Simulation summary

monoclinic Cd3ZnSTe2Se in Pm, monoclinic by BEEF-vdW => energy of formation -0.5 eV/atom